First-principles data

Within DFT-PBEsol, the polar Pca2₁ phase of ZrO₂ with 9.38 cat.% Y and 9.38 cat.% V (0 GPa, one Zr₂₆Y₃V₃O₆₄ quasirandom supercell, spatially uniform +P to −P switching, tetragonal pathway) (remark: the same calculation in r2SCAN+rVV10 missed its lab check; the polar phase is strongly distorted; real films switch at far lower fields) is found to have an intrinsic coercive field from the maximum slope of the switching path, forward of 9.5 MV/cm and a homogeneous-switching coercive field from the path's steepest slope, backward of 8.3 MV/cm.
A top Co atom (originally bonded to 5 O) carrying 2 Me2amd (the surface has 2 H on its O atoms; Me2amd = N,N'-dimethylacetamidinate) on clean CoO(100) slab (periodic surface cell, 1.42 nm² in area) was studied in r2SCAN+rVV10 (remark: crowded by its periodic images; includes a rearrangement of the surface), where its Co Bader charge equals 1.17 e, its summed ligand Bader charge equals -1.22 e, its Co atom outward displacement equals 1.05 Å, its shortest Co–surface bond length equals 1.95 Å and its residual coordination number of the Co atom to the surface equals 2.
Within hybrid DFT (HSE06), Mo on Ti's site in rutile TiO2 (P42/mnm) (net spin 2 μB at charge 0 and 3 μB at charge -1, in a metastable form at charge 0) (remark: depends on the cell's size) is found to have an acceptor level (0/−) above E_v of 2.77 eV and an acceptor level (0/−) below E_c of 0.64 eV.
W migration by the vacancy mechanism in Mo3Al (Pm-3n) (on Mo's site, paired with a vacancy of Mo) was studied in DFT (r2SCAN) (remark: not checked against measurements), where its vacancy–solute binding energy, positive for attraction equals 0.00 eV.
the reaction MoOCl4* + Al* → MoOCl3* + AlCl* on Mo(321) precovered with 5.4 Al per nm² (1.11 nm² cell) was studied in harmonic transition-state theory on rev-vdW-DF2 (remark: this method missed its lab check on clean surfaces' barriers; an adsorbed state may be short-lived; it may split as it lands; only an estimate, as no saddle converged; may be too fast, as any rise to the separated fragments isn't counted), where its log10 of the forward rate constant in s⁻¹ at 200 °C, per site at unit coverages equals 8.1, its log10 of the forward rate constant in s⁻¹ at 300 °C, per site at unit coverages equals 8.9 and its log10 of the forward rate constant in s⁻¹ at 400 °C, per site at unit coverages equals 9.5.
Within HISS, the (O(N) + Li(Ga)) complex in α-GaN (total spin moment of 2 μB in the +1 charge state and 1 μB in the 0 charge state) (remark: this method missed its lab check) is found to have a donor level (+/0) above E_v of 0.56 eV and a donor level (+/0) below E_c of 3.50 eV.
The ligand transfer F* + Al(C2H5)3 → C2H5* + AlF(C2H5)2, which hands C2H5 to a top La atom (originally bonded to 9 F) on LaF3(0001) (1.33 nm² cell) was studied in transition-state theory on rev-vdW-DF2//r2SCAN+rVV10 (remark: r2SCAN+rVV10 missed its lab check on barriers; a higher saddle may lie on the way; a lower path may exist; the products lie above the transition state), where its common logarithm of the elementary-step rate constant in s⁻¹ at 150 °C, referenced to the adsorbed state equals -5.7, its common logarithm of the elementary-step rate constant in s⁻¹ at 250 °C, referenced to the adsorbed state equals -2.2 and its common logarithm of the elementary-step rate constant in s⁻¹ at 350 °C, referenced to the adsorbed state equals 0.1.
gas-phase PH₃ activation by RhCl(CO) through oxidative addition to yield RhH(PH₂)Cl(CO) was studied in transition-state theory with Eckart tunneling on r2SCAN-D4//ωB97X-D3(BJ) (remark: the same calculation in ωB97M-V missed its lab check on rates; in ωB97M-V at 300 °C it's limited by collisions, so only an upper bound; needs a change of spin, so may be far slower; another path, which needs no crossing of spins, may set the rate; overstated, as the saddle lies below the reactants; may be far slower at low pressure), where its log10 of the high-pressure-limit rate constant (cm³ molecule⁻¹ s⁻¹) for the singlet pathway at 100 °C equals -9.4, its log10 of the high-pressure-limit rate constant (cm³ molecule⁻¹ s⁻¹) for the singlet pathway at 200 °C equals -9.3, its log10 of the high-pressure-limit rate constant (cm³ molecule⁻¹ s⁻¹) for the singlet pathway at 300 °C equals -9.3 and its log10 of the high-pressure-limit rate constant (cm³ molecule⁻¹ s⁻¹) for the singlet pathway at 400 °C equals -9.3.
Within r2SCAN-D4/SMD//B3LYP-D4, the aqueous cleavage of the Sn-O bond of Sn(OH)3-OZn(OH)(H2O)2 (a cluster model of an oxide of In, Ga, Zn or Sn, such as IGZO or ITO) by HF with H3O⁺ (route starting with metal binding of the new group, in 1 M pre-associated etchant with 3 extra explicit solvent waters) (remark: this method missed its lab check; the change with temperature is unreliable; the metal has fewer neighbors than in many solids, so may react far more easily than its film; the metal may hold too few waters; ωB97M-V's barriers on metals are below measured ones; forms with a further bridge, which can be much lower, were left out) is found to have a log10 of the Eyring rate constant per bond (s⁻¹) at 80 °C and 1 M preassociated etchant of 7.5.
missing O atom near the interface of a SiO₂ film on GaN(11̄00) (2-coordinate site (bonded to Si) in a-SiO₂, 3.9 Å away from interface 1, electron chemical potential at the GaN VBM, O₂ molecules as reservoir) was studied in hybrid DFT (HSE06) (remark: one site in one model; not checked against measurements), where its defect formation energy in charge state +2 equals 3.13 eV, its defect formation energy in charge state +1 equals 4.62 eV and its defect formation energy in charge state 0 equals 4.99 eV.
Within hybrid DFT (HSE06), a near-interface H interstitial at coherently strained Al₀.₅Ga₀.₅N on GaN(0001) (2.6 Å into the Al0.5Ga0.5N from interface 2, the N face, (000-1), of GaN against Al0.5Ga0.5N, bonded to 1 Ga + 1 N at charge +1, bonded to 1 Al + 2 Ga at charge -1) (remark: one site in one model; one charge is only metastable; this method missed its lab check) is found to have a thermodynamic charge transition level ε(+1/0) referenced to the GaN valence band maximum of 3.58 eV, a (+1/0) charge transition level below the CBM of GaN of -0.37 eV, a thermodynamic charge transition level ε(+1/0) referenced to the Al₀.₅Ga₀.₅N valence band maximum of 3.97 eV and a (+1/0) charge transition level below the CBM of Al₀.₅Ga₀.₅N of 0.17 eV.
A Ga atom (bonded to 4 O; to 5 O without the defect; 2.79 Å from the defect) at an O vacancy with one H 2.9 Å away (charge -1; as H on metal; the missing O was bonded to 4 Ga; the metals nearest to the vacant site are Ga at 1.4 Å, Ga at 1.5 Å, Ga at 2.4 Å, Ga at 3.5 Å and Ga at 3.8 Å) in amorphous ternary oxide containing indium and gallium in a mole ratio of 1 to 5 was studied in DFT (r2SCAN) (remark: not checked against measurements; a learned potential made the glass; metals trap two of the electrons, and in HSE06 such forms are almost never as stable as charge +1; without the cell's charged background, about 0.2 eV higher per unit of positive charge; with the core hole its sign may differ), where its Ga 1s binding energy shift without final-state effects, relative to the Ga average in the defect-free film equals -0.16 eV and its initial-state Ga 1s core-level binding energy shift relative to the same atom in the defect-free structure equals -0.10 eV.
A Ga atom (bonded to 4 O at 1.83 to 1.86 Å) in amorphous multicomponent oxide with In, Ga and Zn cations in a mole ratio of 1:1:2 (quenched structure 8, no defects) was studied in HSE06 on r2SCAN geometries (remark: such values missed their lab check; a learned potential made the glass), where its quadrupole interaction constant C_Q of the ⁷¹Ga nucleus equals 20.7 MHz.
Y diffusion by exchange with a vacancy in TiAl₃ (I4/mmm, No. 139) (Al-site substitutional–vacancy pair, vacancy also on the Al site) was studied in DFT (r2SCAN) (remark: not checked against measurements; activation energies built on it missed their lab check), where its in-plane migration barrier, (001) plane equals 1.68 eV, its upper limit on the migration energy for diffusion in all three dimensions equals 2.37 eV and its highest saddle-point energy for solute jumps, relative to the most stable solute–vacancy pair equals 1.68 eV.
Within DFT (r2SCAN), the defect pair of titanium and off-center fluorine, each replacing one ruthenium atom, in Ru (P6₃/mmc, No. 194) (96-site supercell, pair separation 1.95 Å, lattice-site separation 2.71 Å, 4 common host neighbors, F coordinated by 4 Ru) (remark: this method missed its lab check on indium's pairs in Cu and Ag; may include binding to the vacancy beside F; the interaction reaches far, so further shells and periodic images may matter) is found to have a binding energy E_b (positive values indicate an attractive interaction) of 0.738 eV.
An ordered monolayer of the alcohol C4H10O (R-OH → RO* + H*, R = butyl, H* on a surface anion) on clean monoclinic ZrO₂(1̄11) (2.25 × 10¹⁴ molecules/cm², 1 per cell) was studied in rev-vdW-DF2 (remark: this kind of calculation missed its lab check), where its molecular layer thickness, taken as the vertical distance from the uncoated surface's top atom to the layer's top atom, H not counted equals 2.9 Å.
Within PBEsol on HSE06 geometries, the (Zr(Si) + S(O)) complex in low quartz (SiO₂) (charge -1, spin 1/2, about C1 symmetry, nucleus: Zr with 3 O at 1.97 to 2.00 Å and 1 S at 2.47 Å, part of the defect and with the most spin) (remark: hardly checked against measurements for such a metal; much of the isotropic part may be the PAW potential's error; the isotropic part is numerically unsure by about 3 MHz; the orbital term is left out, and may be large; the isotropic part lacks core polarization) is found to have an a_iso(⁹¹Zr) of -205 MHz.
Within r2SCAN+rVV10, scandium- and molybdenum-doped TiO₂ anatase (2 Sc and 1 Mo in place of titanium in 16 formula units) (most stable configuration found, cell and ions fully relaxed, P4̄m2 symmetry) (remark: not checked against measurements) is found to have a shortest cell length of 3.796 Å, a length of the second-longest cell vector of 3.796 Å, a longest unit-cell edge of 9.673 Å, a volume per f.u. of 34.85 Å³ and a largest deviation of an atom from its ideal position of 0.13 Å.
an O vacancy with added N near the interface of Al2O3 on Al0.25Ga0.75N(0001) (0.8 Å into the amorphous Al2O3 from interface 1, the Ga face, (0001), of Al0.25Ga0.75N against Al2O3) was studied in hybrid DFT (HSE06) (remark: one site in one model), where its total spin magnetisation in charge state -1 equals 0.00 μB, its nearest-neighbour distance of the N atom (N–Al), q = -1 equals 1.782 Å and its IAO charge of the N atom, charge state -1 equals -1.08 e.
Within binary-encounter-Bethe (BEB) theory on Hartree-Fock orbitals with an ωB97M-V threshold, gaseous Mg(SiMe3)Cl (name: chloro(trimethylsilyl)magnesium) (remark: not checked against measurements) is found to have an electron kinetic energy at the ionisation cross-section peak (E_peak) of 65 eV.
polar o-Hf₀.₅Zr₀.₅O₂ with 6.25% of the cations replaced by Ba and 3.12% of the O sites left vacant as compensation ((001)-oriented film at 0% epitaxial strain, biaxial, one Hf₁₅Zr₁₅Ba₂O₆₂ special quasirandom structure, uniform switching through the t-phase) was studied in r2SCAN+rVV10 (remark: not checked against measurements; the tetragonal structure is distorted; the reversed state isn't stable), where its barrier to the t-phase equals 41.9 meV per formula unit.
Within r2SCAN+rVV10//rev-vdW-DF2, the reaction Al(Me-amd)* → Al* + Me-amd* on Al/Cu-terminated θ-CuAl2(101) (Me-amd: N,N'-dimethylacetamidinate) (remark: the same calculation in rev-vdW-DF2 missed its lab check) is found to have an E_a from the adsorbed reactant of 0.69 eV.
Within HSE06-D3(BJ)//r2SCAN+rVV10, the reaction Cu(PEt3)* + Cl* → Cu vacancy + CuCl(PEt3)(g) at a top Cu atom (originally bonded to 3 Cl) on CuCl(110) facet (periodic surface cell, 1.60 nm² in area) (remark: not checked against measurements; the whole slab distorted, so it may not be the real surface) is found to have an energy required for desorption of the etch product of 2.28 eV.
one adsorbed S atom on an Al(111) substrate was studied in r2SCAN+rVV10 in VASP (remark: this method missed its lab check on barriers), where its activation energy for adatom hopping along the easiest direction equals 0.524 eV.